compound  symmetry  system  functional  remark  result  measured
Tb3ThN4  Cmmm  (201) surface  r2SCAN meta-GGA  -  work function 1.59 eV  -
Ba3AsP2  P-62m  -  r2SCAN+rVV10  -  lowest optical vibration at Γ 61 cm⁻¹; highest vibration at Γ, with the longitudinal shift 362 cm⁻¹  -
InNbO4  P2/c  -  HSE06 hybrid DFT  -  calculated least direct gap 4.94 eV  -
Ca8Ta11PO38  P2  -  r2SCANh  -  net moment 0.00 μB per atom  -
B₈P₈Si₁₅Ta (201) surface  C2, no. 5  -  r2SCAN meta-GGA  may be polar  surface energy 1.70 J/m²  -
magnesium germanium diarsenide  I4̄2d, no. 122  gap: HSE06, wavelength: 589, thickness: 500  r2SCAN with independent particles and HSE06's gap  -  spread of the onset of absorption between polarisations 0.22 eV; absorption coefficient at 589 nm 4.41 per μm; limiting solar efficiency of a film 500 nm thick 26.4 %; electronic permittivity by independent particles 9.78  -
Al₁₅O₄₈RuW₈  P312, no. 149  -  HSE06 hybrid DFT  the magnetic order is undecided  largest atomic moment 0.62 μB; magnetisation 0.02 T  -
CaPd4Sb2  P42/mnm  -  r2SCAN meta-GGA  -  density 8.61 g/cm³; energy above competing phases 27 meV/atom; cohesive energy 4.03 eV/atom; states at Fermi level 0.50 per eV per atom  -
C₆HfTa₅  C2/m, no. 12  -  DFT (PBEsol)  -  shear modulus 227 GPa; Young's modulus 554 GPa  -
MnMoZr (112) surface  Imma, no. 74  -  r2SCAN meta-GGA  -  surface energy 2.35 J/m²  -
diaspore (aluminum oxide hydroxide)  Pnma, no. 62  -  r2SCAN meta-GGA  -  density 3.38 g/cm³; energy above competing phases -21 meV/atom; cohesive energy 5.40 eV/atom  density = 3400 kg/m³, or 3.4 g/cm³ (diaspore, α, 298 K)
Dy3Hg4Cd  P4/mmm  -  r2SCAN+rVV10  4f moments left out  net moment 0.00 μB per atom  -
Al₂Ge₂Sc₅ (010) surface  Pnma, no. 62  -  r2SCAN+rVV10  -  work function 4.69 eV  -
PbCd2I6  R-3  -  r2SCAN+rVV10  -  volume 38.1 Å³ per atom  -
zinc-blende aluminium arsenide  -  -  r2SCAN meta-GGA  -  energy of formation -0.63 eV per atom  formation enthalpy = -116.3 kJ/mol (298.15 K)
Al₂₀UV₂  Fd3̄m, no. 227  -  r2SCAN meta-GGA  -  spin polarisation of the current, negative for the minority spin 0.00 %; lowest plasma frequency of any direction 2.12 eV; highest plasma frequency of any direction 2.12 eV; resistivity times mean free path 33.4 10⁻¹⁶ Ω m²; resistivity times mean free path, along the best axis 33.4 10⁻¹⁶ Ω m²; resistivity times mean free path, along the worst axis 33.4 10⁻¹⁶ Ω m²  -